Simulation summary

Q: What does r2SCAN give for a pair made of the oxygen vacancy and boron replacing silicon in low quartz (silicon dioxide) (charge +1, atom: O with 3 Si at 1.77 to 1.82 Å, 1.8 Å from the defect)?
A: The ground-state Bader charge of O is -1.66 e and the change in O Bader charge relative to the perfect crystal is -0.04 e.